Q: What does r2SCAN give for an In atom (bonded to 5 O; 3.94 Å from the defect) at interstitial H (charge -1; as H on metal; nearest metals Zn at 1.5 Å, Ga at 2.5 Å, Ga at 2.7 Å, In at 2.9 Å and Ga at 3.0 Å) in amorphous InGaZnO4 (cooled at 3 K/ps) (remark: such values missed their lab check, which had only other elements; a learned potential made the glass; usually not the lowest form at this charge; includes a lasting rearrangement of the glass)?
A: The ¹¹⁵In quadrupolar coupling constant C_Q is 263 MHz and the asymmetry parameter η of the electric field gradient tensor is 0.23.